DFT results

We ran r2SCAN meta-GGA on Ca2Pd5Pt5 [Pmmm] and found that its number of electrons in occupied 4d states per Pd atom is 9.3, its normalized first moment of the occupied Pd 4d projected density of states about EF is -2.73 eV, its number of electrons in occupied 5d states per Pt atom is 9.0 and its normalized first moment of the occupied Pt 5d projected density of states about EF is -3.16 eV.